Calculated properties

1. amorphous InGaZnO4 (cooled at 3 K/ps), O atom (of a hydroxyl; neighbours Zn at 1.96 Å (which has 4 O), In at 2.17 Å (6 O); H at 0.983 Å; 0.98 Å from the defect) at interstitial H (charge +1; as a hydroxyl; nearest metals Zn at 2.3 Å, Ga at 2.4 Å, In at 2.5 Å, In at 2.8 Å and Zn at 3.0 Å), 1 eV broadening, energy scale calibrated to ZnO's measured peak: r2SCAN with half a core hole (remark: not checked against measurements; a learned potential made the glass; includes a lasting rearrangement of the glass) X-ray absorption cross-section σ at O K-edge peak 1 of 2 0.69 Mb, oxygen K-edge photoabsorption cross section at peak 2 of 2 1.72 Mb